First-principles data

Calculations on K2VCl3F [Immm] with HSE12s (remark: not the ground state) yield a largest spin moment on one atom of 2.432 μB.
Calculations on KAuBr3(100) [C2/m] (d_slab = 21.5 Å) with optB88-vdW yield an electron affinity of 5.14 eV.
With DFT-r2SCAN, we obtain for Mn substituting for Pt (Mn(Pt)) in Pt2CuAl [P4/mmm] (sublattice concentration 1/16) a density of states within about 0.4 eV of the Fermi level of 0.238 states/eV per atom, a spin polarisation near the Fermi level of -17.62 %, a net spin moment of the cell of 4.253 μB and a largest spin moment on one atom of 3.986 μB.
Calculations on a neutral Li-on-Nb antisite (Li(Nb)) in Li3NbO4 [Pmn21] (32-atom supercell, referenced to the pure elements) with DFT-PBEsol yield a defect formation energy of 12.76 eV.
Calculations on a neutral Mo-on-W antisite (Mo(W)) in a sheet of WMoSeTe3 (periodic cell with 36 atoms) with HISS (remark: doubtful) yield an ionization potential of 5.54 eV.
With DFT (LDA), we obtain for rutile VO2(100) [P42/mnm] (d_slab = 4.5 Å) (remark: doubtful: it includes the strain energy of another functional's geometry) a surface energy of 1.15 J/m².
With rMS-RPBEl, we obtain for Ag substituting for Pd (Ag(Pd)) in MgPd3Au3 [P63/m] (sublattice concentration 1/12) (remark: doubtful: it includes the strain energy of another functional's geometry) a substitution energy of 0.26 eV.
With DFT-PBEsol, we obtain for a neutral Ir vacancy in Mg3Ir2RhSn3 [P-62m] (27-atom cell) a density of states within about 0.4 eV of the Fermi level of 0.446 states/eV per atom.
With DFT-PBEsol, we obtain for Pd substituting for Ag in Ba5Ag2Sn [Fmmm] (1 in 8) a substitution energy of -0.65 eV.
With DFT-r2SCAN, we obtain for In substituting for Ag (In(Ag)) in Mg13Ag2 [P-1] (sublattice concentration 1/6) a mean distance from the doped site to its 9 nearest neighbours of 3.059 Å and a change in volume per atom of 1.178 %.
With MACE-MPA-0 (machine-learned potential), we obtain for TiMo6 [Fmmm] (remark: without LO-TO splitting) a top optical phonon of 228 cm⁻¹.
With DFT-HSE06, we obtain for a two-dimensional (2D) nanosheet of In2Si2Te5S a mean distance to the nearest neighbour of 2.460 Å, a height between the outermost atoms of 3.814 Å, a lattice constant a of 6.901 Å, a lattice constant b of 12.08 Å, a mean distance from Te to its nearest neighbour of 2.505 Å and a mean distance from S to its nearest neighbour of 2.129 Å.